DFT-HSE06 gives Os on Ti's site in rutile TiO2 (P42/mnm) (charge +2, spin 1, about C2h symmetry, nucleus: Ti with 6 O at 1.92 to 2.01 Å, 3.6 Å from the atom with the most spin, mean of 2 alike) (remark: not checked against measurements) a ⁴⁷Ti QCC of -20.5 MHz and an asymmetry parameter η of 0.59.